At the r2SCAN+rVV10 level, the reaction N-H* + MgCp2 → N-Mg(C5H5)* + CpH (first ligand exchange) on α-cristobalite SiO2(101) with 4.9 NH2 per nm² (1.63 nm² cell) (remark: a ligand has slipped in that state; the surface is metastable, as it has a lower form) shows a ΔZPE_ads (pre-reaction state) of 0.05 eV.